Q: What does PBE0-D3(BJ)//ωB97X-D3(BJ) give for the gas-phase dissociative electron attachment e⁻ + Ru(MeCp)(NH2) → Ru(NH2) + MeCp⁻ (remark: not checked against measurements)?
A: The thermochemical reaction threshold ΔE(0 K) is 2.78 eV.

Q: What does r²SCAN+rVV10 on rev-vdW-DF2 geometries give for an ordered monolayer of the carboxylic acid C12H24O2 (R-COOH → RCOO* + ½ H2, R = undecyl) on W(110) (clean surface) (3.54 molecules per nm², 1 per cell) (remark: not checked against measurements; a carboxylate has bent over, and binds through its carbon too)?
A: The reaction energy per molecule relative to the uncoated surface and gas-phase molecules (negative = favorable) is -3.26 eV.

Q: What does DFT-r2SCAN give for a free-standing 0.91 nm thick (110) film of WSi2 (I4/mmm) (4 atomic layers, 300 K, current along [1-10]) (remark: not checked against measurements)?
A: The width-normalised Sharvin conductance G_Sh/W is 6.70 G₀/nm, the Sharvin conductance per unit cross section G_Sh/A is 0.571 ×10¹⁵ S/m², the ballistic conductance per unit area relative to bulk is 4.36 and the σ/σ_bulk (same constant τ) is 2.68.

Q: What does LC-ωPBE-D3(BJ)/SMD//B3LYP-D4 give for aqueous-phase Ge-O bond scission by HF in the SiGe oxide model cluster GeF3-OSiH3 (3 further explicit waters, etchant at 1 mol/L, associative path) (remark: this method missed its lab check)?
A: The ΔG of the reactant complex vs. separated reactants (25 °C) is 36.9 kJ/mol, the free energy of intermediate 1 (adduct) at 25 °C with respect to the separated reactants is -12.3 kJ/mol, the free energy of the second transition state (Ge–F bond formation and hydrogen transfer) with respect to the isolated reactants at 25 °C is 2.9 kJ/mol, the free energy of intermediate 2 (an adduct) with respect to the isolated reactants at 25 °C is -36.0 kJ/mol, the ΔG(separated reactants → adduct IM3) at 25 °C is -45.0 kJ/mol and the Gibbs free energy of the fourth intermediate (adduct) relative to the separated reactants at 25 °C is -21.0 kJ/mol.

Q: What does CCSD(T)//ωB97X-D3(BJ) give for the gas-phase dissociative electron attachment e⁻ + HfClBr2 → HfBr2 + Cl⁻ (remark: not checked against measurements)?
A: The thermochemical reaction threshold ΔE(0 K) is 1.58 eV.

Q: What does DFT-r2SCAN give for a neutral Ta vacancy in TaN (P-6m2) (removed Ta referred to the pure element) (remark: not checked against measurements)?
A: The formation energy E_f is 3.66 eV.

Task: estimate the PBEsol ΔSCF on r²SCAN+rVV10 geometries result for an O atom (in CHO2, which has no bond to the surface; bonded to C; accepting 2 H bonds from N; one of 2 alike) of reacted HCOOH (split into CHO2 (with no bond to the surface) and H (on N)) on AlN(0001) with NH2 (θ = 3/4) and NH3 (θ = 1/4) coadsorbed on separate top-layer Al atoms (coverage 1.00 per nm²) (remark: its lab check passed, but had no case like this; the slab has an unscreened polarization field; the slab's own field lowers the top's lines by roughly 0.55 eV against the substrate's; other products may be lower).
Answer: O 1s core-electron binding energy (CEBE) from the adsorbate-free substrate's vacuum level on a scale anchored to one measured line 534.90 eV

Q: What does ωB97M-V//ωB97X-D3(BJ) give for the gas-phase dissociation Co(CO)(NO)(N2)⁺ → Co(NO)(N2)⁺ + CO (remark: not checked against measurements; spin-contaminated)?
A: The dissociation energy D_0 is 1.13 eV.

Task: estimate the DFT-r2SCAN result for wurtzite AlN alloyed with In at 16.7% of the cation sites (stress-free, one quasi-random Al40In8N48 cell) (remark: the same calculation in r2SCAN+rVV10 missed its lab check).
Answer: square of the thickness-mode electromechanical coupling factor k_t 5.3 %

Q: What does r²SCAN on HSE06 geometries give for the In-vacancy pair (In_Hf–V_O) in monoclinic hafnia (charge 0, spin 1/2, on the O site with 3 Hf at a mean 2.08 Å, about C1 symmetry, nucleus: O with 3 Hf at 2.10 to 2.21 Å and 1 In at 2.29 Å, 2.29 Å from the atom with the most spin) (remark: this charge is never the stable one)?
A: The oxygen-17 quadrupole coupling constant (QCC) is -1.49 MHz and the atomic spin population (Voronoi partitioning) is 0.028 electrons.

Q: What does r²SCAN + a Boltzmann size-effect model give for Pt2Mo-type VNi2 (Immm) ((101) top surface, current in that plane and perpendicular to [010], single crystal with fully diffuse surfaces) (remark: not checked against measurements; its bulk resistivity comes from a calculation that missed its lab check)?
A: The film resistivity ρ at t = 5 nm, T = 295 K is 63.6 micro-ohm cm, the film resistivity ρ at t = 10 nm, T = 295 K is 51.6 micro-ohm cm and the film resistivity ρ at t = 20 nm, T = 295 K is 45.4 micro-ohm cm.

Q: What does DFT (LDA) give for Sc-doped layered hexagonal AlN (41.7% of cation sites, layers held flat) (clamped to the wurtzite phase's (0001) plane at +1% biaxial strain, one quasi-random Al28Sc20N48 cell) (remark: not checked against measurements)?
A: The relative energy with respect to the wurtzite film is 52.8 meV per formula unit.

Task: estimate the PBEsol on r²SCAN+rVV10 geometries result for a t-ZrO2 (101) slab in vacuum (P42/nmc, 5 cation layers) (indexed on a 3.6 × 3.6 × 5.2 Å cell, 2×1 cell, bare) (remark: not checked against measurements).
Answer: E_surf (mean of both faces) 1.19 J/m², ΔE_tot w.r.t. the bulk P21/c phase 416.6 meV per cation, energy of the parent bulk crystal relative to the bulk monoclinic (P21/c) phase 78.7 meV per cation and absolute value of the vacuum-level discontinuity across the film 0.00 eV

Q: What does DFT-HSE06 give for Si dangling bond back-bonded to one Ge, one O and one Si near the interface of HfO2/SiO2 on Si0.75Ge0.25(001) pseudomorphically strained to Si (0.6 Å into the Si0.75Ge0.25 from interface 1, the upper (001) face of Si0.75Ge0.25 against SiO2) (remark: one site in one model; one charge is only metastable; this method failed its lab check on Si and SiC)?
A: The ε(0/-1) − E_VBM, Si0.75Ge0.25 is 1.13 eV, the thermodynamic transition level (0/-1), energy below the conduction band edge of Si0.75Ge0.25 is -0.22 eV, the (0/-1) charge transition level above the VBM of amorphous SiO2 is 5.35 eV, the conduction band minimum of amorphous SiO2 minus the (0/-1) charge transition level is 2.12 eV, the (0/-1) charge transition level above the VBM of amorphous HfO2 is 4.59 eV and the conduction band minimum of amorphous HfO2 minus the (0/-1) charge transition level is 0.97 eV.

Task: estimate the r²SCAN + transition-state theory result for O-vacancy defect in an a-Ga-Zn-O film composition of Ga:Zn = 1:2 (atomic) (mean over samples) (remark: a learned potential made the glass; not checked against measurements).
Answer: log₁₀ D_q (cm² s⁻¹), q = +2, at 100 °C -20.5, log₁₀ D_q (cm² s⁻¹), q = +2, at 200 °C -16.4, log₁₀ D_q (cm² s⁻¹), q = +2, at 300 °C -13.7 and log₁₀ D_q (cm² s⁻¹), q = +2, at 400 °C -11.8

Task: estimate the HSE06 on r²SCAN+rVV10 geometries result for monoclinic Hf0.5Zr0.5O2, space group P21/c, doped with gadolinium (12.5% of cation sites) and containing 3.12% compensating oxygen vacancies (stress-free, one quasi-random Hf14Zr14Gd4O62 cell) (remark: not checked against measurements; 4f levels left out).
Answer: calculated energy band gap (counting any defect levels) 5.19 eV